DFT results

With rev-vdW-DF2//r2SCAN+rVV10, we obtain for the reaction Si3H8(g) → Si2H5* + SiH3* (dissociative adsorption) at the two atoms of one dimer (bare Si and bare Si) on otherwise Cl-covered Si(001)-2×1 (2.36 nm² cell) (remark: r2SCAN+rVV10 missed its lab check on barriers) an activation barrier (from the adsorbed state) of 0.34 eV, a transition-state energy (relative to the separated reactants) of -0.45 eV, a reverse barrier of 2.15 eV and an overall barrier (largest rise from any state to a later one) of 0.34 eV.

Calculations on the reaction O-H* + O-Mg(C5H5)* → (O)2Mg* + CpH (later ligand exchange; following O-H* + MgCp2 → O-Mg(C5H5)* + CpH; the grafted Mg is bonded to one O and one OH of the surface) on a-SiO2 with 4.1 OH/nm² (1.45 nm² supercell) with r2SCAN+rVV10 (remark: this method missed its lab check on barriers; one patch of a glass that a learned potential made) yield an activation barrier of 0.59 eV, a reverse barrier (from the adsorbed products) of 0.40 eV and an overall barrier (largest rise from any state to a later one, desorption included) of 1.54 eV.

Calculations on the reaction (O)2Hf(NMe2)2* + H2O → (O)2Hf(NMe2)(OH)* + HNMe2 (co-reactant's ligand exchange; following O-H* + Hf(NMe2)4 → O-Hf(NMe2)3* + HNMe2 and then O-H* + O-Hf(NMe2)3* → (O)2Hf(NMe2)2* + HNMe2; the grafted Hf is bonded to four O of the surface) on hydroxylated monoclinic HfO2(-111), with 2.3 terminal OH and 2.3 bridging OH per nm² (1.31 nm² cell) with RPBE//r2SCAN+rVV10 (remark: r2SCAN+rVV10 missed its lab check on barriers; the barrier may be largely the molecule's release from another site) yield an activation barrier (from the adsorbed state) of 0.50 eV, a transition-state energy (relative to the separated reactants) of -0.12 eV, a reverse barrier (from the adsorbed products) of 1.00 eV and an overall barrier (largest rise from any state to a later one, desorption included) of 0.54 eV.

With HSE06-D3(BJ)//r2SCAN+rVV10, we obtain for the reaction SiH4(g) → SiH3* + H* (dissociative adsorption; SiH3 goes to the Ge atom and H to the Si atom) at neighbouring atoms of two dimers in one row (bare Si and bare Ge) on 2×1 reconstruction of the clean Si(001) surface (2.36 nm² supercell) (remark: r2SCAN+rVV10 missed its lab check on barriers; a state with two lone dangling bonds may have a lower, spin-polarized form) an activation barrier (from the adsorbed state) of 0.63 eV, a transition-state energy (relative to the separated reactants) of 0.09 eV, a reverse barrier of 1.91 eV and an overall barrier (largest rise from any state to a later one) of 0.63 eV.

Calculations on the reaction N-H* + MoCl5 → N-MoCl4* + HCl at a full inhibitor layer of butanoic acid (bound by nPrCOOH + NH2* → C4H7O2* + NH3; 4.3 per nm²) on amorphous Si3N4 with 4.3 NH2 and 4.3 NH per nm² (1.16 nm² cell) with r2SCAN+rVV10 (remark: not checked against measurements; from a constrained structure, not a true saddle; its edge-sharing tetrahedra may be unusually reactive; its electronic state is in doubt; one patch of a glass that a learned potential made; the slab has a lower form) yield an activation barrier (from the adsorbed state) of 1.85 eV.

With rev-vdW-DF2//r2SCAN+rVV10, we obtain for the reaction Hf(NMe2)4 → C8H23HfN4* + H* (by C-H scission; Hf(NMe2)4 = tetrakis(dimethylamido)hafnium) on bare WC(0001), ending in W (surface cell area 0.88 nm²) (remark: r2SCAN+rVV10 missed its lab check on barriers; crowded by its periodic images) an activation barrier (from the adsorbed state) of 0.58 eV and a transition-state energy (relative to the separated reactants) of -3.01 eV.

Calculations on the reaction SiCl2* → SiCl* + Cl* (decomposition of an adsorbed fragment; the group's Cl moves to a surface Ge atom that is bonded to its site) bridging neighbouring atoms of two dimers in one row (Ge and Ge) on Ge(001) 2×1 surface without co-adsorbates (2.56 nm² supercell) with HSE06-D3(BJ)//r2SCAN+rVV10 (remark: r2SCAN+rVV10 missed its lab check on barriers) yield an activation barrier of 0.69 eV and a reverse barrier of 0.67 eV.